With r2SCAN+rVV10, we obtain for C6H18MnN4Se3Sn (space group P-1, no. 2) a Mn spin moment magnitude (with SOC) of 4.16 Bohr magnetons.
With r2SCAN+rVV10, we obtain for Rb2PuO2Br4 (space group C2/m, no. 12) a heat of formation of -2.05 eV/atom.
Calculations on WMnAl (space group I4mm) with r2SCAN meta-GGA yield a resistivity–mean free path product along the worst axis of 25.4 ×10⁻¹⁶ Ω m².
Calculations on the Pd-Pt-Au compound PdPt4Au2 (space group Cmmm, no. 65) with r2SCAN meta-GGA yield a cell volume per atom of 16.1 Å^3/atom.
Calculations on lithium thorium telluride (Li2ThTe3) (space group C2/m, no. 12) with r2SCAN + spin-orbit coupling yield a r2SCAN gap with SOC of 1.53 eV.
Calculations on Ca2In6Sn (space group P-3m1) with r2SCAN meta-GGA yield an In–Sn nearest-neighbor distance of 2.99 Å and a Ca–In nearest-neighbor distance of 3.50 Å.
With r2SCAN meta-GGA, we obtain for the Ti-Nb-Ni compound Ti2NbNi (space group P4/mmm, no. 123) a main component Vzz of the EFG tensor at Ti of 2.16 ×10²¹ V/m², a Ti quadrupolar asymmetry parameter ηQ of 0.00, an unsigned quadrupole coupling constant (QCC) of Ti of 12.9 MHz, a highest Ti NQR frequency of 2.76 MHz, a main component Vzz of the EFG tensor at Nb of 3.82 ×10²¹ V/m² and a Nb quadrupolar asymmetry parameter ηQ of 0.00.
With r2SCAN+rVV10, we obtain for thallium indium bromide (TlIn5Br6) (space group C2/m, no. 12) a cell volume per atom of 35.3 Å^3/atom.